{"formula": "rhombohedral Ag2BaPbS3", "sg": "R3m, #160", "xc": "HSE", "V/N [A^3/atom]": 25}
{"formula": "LaPt3Ga2", "sg": "P6/mmm", "xc": "r²SCAN", "V/N [A^3/atom]": 18}